Simulation summary

| Formula | Symmetry | System | Functional | Result |
|---|---|---|---|---|
| AlN | P6₃mc, No. 186 | ordered alloy formed by replacing 1 out of every 2 Al atoms with Ga, wurtzite phase, neutral P3m1 AlGaN₂ cell with complete (0001) layers of Ga, sheared on the (101̄0) plane in the [1̄21̄0] direction, remaining stresses relaxed to zero | DFT (r2SCAN) | true (Cauchy) shear stress when sheared by 21% 19.7 GPa; true (Cauchy) shear stress when sheared by 24.5% 20.6 GPa; true (Cauchy) shear stress when sheared by 28% 20.4 GPa; true (Cauchy) shear stress when sheared by 31.5% 18.8 GPa |
| Si | Fd3̄m, No. 227 | ordered alloy formed by replacing 1 out of every 16 Si atoms with Ga, charge-neutral Si₁₅Ga cell with F4̄3m symmetry, sheared on the (111) plane in the [112̄] direction, remaining stresses relaxed to zero | DFT (r2SCAN) | true (Cauchy) shear stress when sheared by 21% 7.50 GPa; true (Cauchy) shear stress when sheared by 24.5% 7.92 GPa; true (Cauchy) shear stress when sheared by 28% 8.23 GPa; true (Cauchy) shear stress when sheared by 31.5% 8.47 GPa; true (Cauchy) shear stress when sheared by 35% 8.44 GPa; true (Cauchy) shear stress when sheared by 38.5% 8.37 GPa |